gas-phase reaction GeH2(PH3) → GeH2 + PH3 / PBE0-D3(BJ) / Ge-P internuclear distance to the outgoing ligand in the undissociated reactant 2.403 angstrom / cumulative Wiberg-Mayer bond order of the leaving ligand to the remaining fragment 0.81 / relaxed force constant of the bond that breaks 95 N/m / q_Bader(leaving ligand) in the reactant 0.13 e / non-ZPE-corrected dissociation energy to fragments in their unrelaxed geometries 115 kJ mol⁻¹